Q: What does SCAN give for Ga7InP5As3 (Cm, No. 8) (remark: doubtful: it includes the strain energy of another functional's geometry)?
A: The ΔH_f is -0.40 eV atom⁻¹.

Q: What does LDA give for NbAlPb2O6 (Amm2, No. 38)?
A: The ΔH_f is -2.53 eV atom⁻¹.

Q: What does r²SCAN give for PbZrBa2O6 (P4/mmm, No. 123) (remark: doubtful: it includes the strain energy of another functional's geometry)?
A: The ΔH_f is -2.79 eV atom⁻¹.

Q: What does PBE+U give for TiMnNa2F8 (I-4, No. 82)?
A: The ΔH_f is -3.26 eV atom⁻¹.

When EuS (Fm-3m) is measured, the formation enthalpy is -106.7 kcal/mol (298 K).
Task: estimate the MACE-MPA-0 (machine-learned potential) result for EuS (Fm-3m).
Answer: ΔH_f -2.17 eV atom⁻¹

Task: estimate the optB88-vdW result for MoW3Te8 (P-6m2, No. 187).
Answer: ΔH_f -0.08 eV atom⁻¹

Task: estimate the PET-OMat-S (machine-learned potential) result for Sn3Si7 (I-4m2, No. 119).
Answer: ΔH_f 0.13 eV atom⁻¹

Q: What does r²SCAN give for GeC (Cm)?
A: The ΔH_f is 0.72 eV atom⁻¹.

Experiment gives GeS (Pnma) a formation enthalpy of -69 kJ/mol, or -0.358 eV/atom (298 K).
Task: estimate the SevenNet-0 (machine-learned potential) result for rock-salt GeS (Fm-3m).
Answer: ΔH_f -0.15 eV atom⁻¹

In experiments on LuN (Fm-3m), the formation enthalpy is -339 kJ/mol, or -1.76 eV/atom (rock salt).
Task: estimate the PBE+D3 result for B1 LuN.
Answer: ΔH_f -1.97 eV atom⁻¹

Q: What does PW91 give for Pb2ZrTaO6 (P4/mmm) (remark: doubtful: it includes the strain energy of another functional's geometry)?
A: The ΔH_f is -2.27 eV atom⁻¹.

Q: What does PET-OMat-S (machine-learned potential) give for Ir3Nb4P8 (P-4m2, No. 115)?
A: The ΔH_f is -0.46 eV atom⁻¹.

Q: What does PBE give for ScInSi2O7 (C2/c)?
A: The ΔH_f is -2.64 eV atom⁻¹.

Q: What does r²SCAN give for TiHfSr2O6 (Amm2, No. 38)?
A: The ΔH_f is -3.60 eV atom⁻¹.

Q: What does RPBE give for SnSi4C5 (P3m1, No. 156) (remark: doubtful: it includes the strain energy of another functional's geometry)?
A: The ΔH_f is 0.12 eV atom⁻¹.

Q: What does revPBE+D3 give for SnSi2O6 (C2) (remark: doubtful: it includes the strain energy of another functional's geometry)?
A: The ΔH_f is -2.17 eV atom⁻¹.

Task: estimate the PBE+D3(BJ) result for SbVS4 (P-6m2).
Answer: ΔH_f -0.40 eV atom⁻¹

Task: estimate the r2SCAN+rVV10 result for NaPAsI (P4mm) (remark: doubtful: it includes the strain energy of another functional's geometry).
Answer: ΔH_f -0.33 eV atom⁻¹

Task: estimate the AM05 result for ZnCdSe2 (R3m, No. 160).
Answer: ΔH_f -0.56 eV atom⁻¹

Task: estimate the SevenNet-l3i5 (machine-learned potential) result for AlGaO3 (Pm-3m, No. 221).
Answer: ΔH_f -1.55 eV atom⁻¹

Q: What does PBE give for AlInPSb (R3m, No. 160)?
A: The ΔH_f is -0.15 eV atom⁻¹.

Task: estimate the r²SCAN result for SnGeO2 (R-3m).
Answer: ΔH_f -0.59 eV atom⁻¹

Q: What does PBE give for Hf9Ru4Ni (P63/mmc)?
A: The ΔH_f is -0.41 eV atom⁻¹.

Q: What does AM05 give for Zr2PbBaO6 (Amm2, No. 38) (remark: doubtful: it includes the strain energy of another functional's geometry)?
A: The ΔH_f is -2.98 eV atom⁻¹.

Task: estimate the PBEsol result for Al2Ga3Sb5 (R3m, No. 160).
Answer: ΔH_f -0.12 eV atom⁻¹

Q: What does PBEsol give for Au2Ag3Eu (Cmmm, No. 65)?
A: The ΔH_f is -0.30 eV atom⁻¹.

Q: What does PBEsol give for NbTa3C4 (Cmmm, No. 65) (remark: doubtful: it includes the strain energy of another functional's geometry)?
A: The ΔH_f is -0.66 eV atom⁻¹.

Task: estimate the r2SCAN+D3(BJ) result for Ag3Ca3P2Sb (P-6, No. 174).
Answer: ΔH_f -0.83 eV atom⁻¹

Q: What does rev-vdW-DF2 give for GaInS2 (P3m1, No. 156)?
A: The ΔH_f is -0.64 eV atom⁻¹.

Task: estimate the MACE-MPA-0 (machine-learned potential) result for TiHfSe4 (P21/m, No. 11).
Answer: ΔH_f -1.08 eV atom⁻¹

Task: estimate the LAK result for Pb2SSe (P-4m2, No. 115).
Answer: ΔH_f -0.54 eV atom⁻¹

Task: estimate the LDA result for GaBNAs (P-6m2).
Answer: ΔH_f 0.10 eV atom⁻¹